First-principles data

## Sc2MgZrN (P4/mmm, tetragonal)
DFT (r2SCAN) results
nearest neighbours (Sc–N): 2.24 Å
nearest neighbours (Zr–N): 2.27 Å
nearest neighbours (Mg–Zr): 3.17 Å

## Mn4ZnC2P (P-6m2)
DFT (r2SCAN) results
nearest neighbours (Mn–C): 1.93 Å
nearest neighbours (Mn–P): 2.35 Å
nearest neighbours (Mn–Zn): 2.70 Å

## GaIr2O6 (P321, trigonal)
DFT (r2SCAN) results
nearest neighbours (Ga–O): 1.94 Å
nearest neighbours (Ir–O): 1.97 Å

## Ga3Al2 (P-1)
DFT (r2SCAN) results
nearest neighbours (Ga–Ga): 2.70 Å
nearest neighbours (Ga–Al): 2.77 Å

## V4MnRu3 (P4/mmm, tetragonal)
DFT (r2SCAN) results
nearest neighbours (V–Mn): 2.56 Å
nearest neighbours (V–Ru): 2.58 Å

## Na3U2HfN6 (C2/m)
DFT (r2SCAN) results
nearest neighbours (U–N): 2.22 Å
nearest neighbours (Hf–N): 2.23 Å
nearest neighbours (Na–N): 2.62 Å

## Ba2Ag3Zn2 (Cmcm, orthorhombic)
DFT (r2SCAN) results
nearest neighbours (Zn–Zn): 2.65 Å
nearest neighbours (Ag–Zn): 2.73 Å
nearest neighbours (Ba–Ag): 3.30 Å

## Ta2Co3Rh3 (Pmmm, orthorhombic)
DFT (r2SCAN) results
nearest neighbours (Co–Rh): 2.63 Å
nearest neighbours (Ta–Co): 2.63 Å